{"compound": "ZrK₂H₆", "space_group": "P-62m", "method": "HSE06", "formation enthalpy [eV/atom]": -0.39}
{"compound": "AlNbTiN", "space_group": "P-6m2", "method": "PET-MAD-S 1.6 (machine-learned potential)", "Hill shear modulus [GPa]": 103.3, "E_VRH [GPa]": 253.3, "C11 [GPa]": 263.1, "C12 [GPa]": 62.45, "C13 [GPa]": 118.4, "C33 [GPa]": 271.4}
{"compound": "IrBr3", "space_group": "C2/m", "method": "LDA (VWN)", "calculated minimum direct energy gap [eV]": 1.382}
{"compound": "Zr₃SnSeTe₇", "space_group": "Pm", "method": "HSE06+D3(BJ)", "calculated E_gap [eV]": 0.00}
{"compound": "Hf₂GeN₄", "space_group": "I-42d", "system": "under uniaxial strain of -2.4% in the [001] direction", "method": "HSE06", "V/N [Å³ per atom]": 12.5}
{"compound": "AlMo₂TiC₂ MAX phase", "method": "r2SCAN", "formation enthalpy [eV/atom]": -0.56}
{"compound": "TaMo8", "space_group": "I4/mmm", "system": "+2.25% shear strain between [001] and [100]", "method": "HSE06", "calculated E_gap [eV]": 0.00}
{"compound": "FeRh3Al2", "space_group": "P4/mmm", "system": "+3% uniaxial strain along [100]", "method": "r2SCAN", "length of lattice vector c [angstrom]": 8.871, "volumetric mass density [g/cm3]": 8.657, "mean nearest-neighbour (NN) spacing [angstrom]": 2.587, "minimum first-shell coordination distance d_min of Fe [angstrom]": 2.597, "longest Fe bond length in the first coordination shell [angstrom]": 2.597, "mean ε_trans [%]": -1.050}
{"compound": "CaC₂N₂SeS", "space_group": "P-1", "method": "optB88-vdW", "remark": "doubtful: it includes the strain energy of another functional's geometry", "formation energy referenced to the C2/c phases of CaC₂N₂S₂ and CaC₂N₂Se₂ [meV per atom]": 5.347}
{"compound": "Sn₂GaCuBa", "space_group": "I4mm", "method": "PET-OMat-S (machine-learned potential)", "wavenumber of the lowest-lying optical phonon at the Brillouin zone centre (negative if imaginary) [cm⁻¹]": 68.34}
{"compound": "Cd3HgSb4As4", "space_group": "R3m", "method": "r2SCAN+D3(BJ)+SOC", "V/N [Å³ per atom]": 24.7}
{"compound": "AgPtMg₂", "space_group": "P4/mmm", "method": "r2SCAN", "remark": "doubtful", "N(E) within ~0.2 eV of EF [states/eV per atom]": 0.300}
{"compound": "Pt₂MnTi", "space_group": "I4/mmm", "method": "PBEsol", "V/N [Å³ per atom]": 14.4}
{"compound": "CaSe₂", "space_group": "I4/mcm", "method": "PET-OMat-S (machine-learned potential)", "V/N [Å³ per atom]": 25.0}
{"compound": "Rb2LaBiS4", "space_group": "P2/m", "method": "CAM-B3LYP", "V/N [Å³ per atom]": 30.2}
{"compound": "Li₄Cs₂PSb", "space_group": "Pmm2", "method": "optPBE-vdW", "V/N [Å³ per atom]": 28.7}